ordered CdSe<sub>0.5</sub>S<sub>0.5</sub> (space group P3m1, no. 156), 1:1 superlattice by DFT (PBEsol) (remark: doubtful: two programs disagree under PBEsol) -> in-plane (⊥ c) lattice thermal conductivity at 300 K 8.438 W/mK